Simulation summary

At the r2SCAN on HSE06 geometries level, the In–Te complex (InSi–TeSi) in diamond cubic Si [Fd-3m, #227] (charge 0, spin 1/2, about C3v symmetry) (remark: the cell is far too small for this state) shows an integrated spin density summed over all In sites of 0.01 electrons, an integrated spin density summed over all Si sites of 0.97 electrons and an integrated spin density summed over all Te sites of 0.02 electrons. At the HSE06 hybrid DFT level, Zr-site In (InZr) in m-ZrO2 (charge +1, spin 1, about C1 symmetry) (remark: a lower, rearranged state exists) shows an integrated spin density summed over all In sites of 0.00 electrons, an integrated spin density summed over all O sites of 2.07 electrons and an integrated spin density summed over all Zr sites of -0.07 electrons.